Simulation summary

At the PBE0 level, perovskite KCuF3 [No. 140] shows a calculated electronic band gap of 5.38 eV.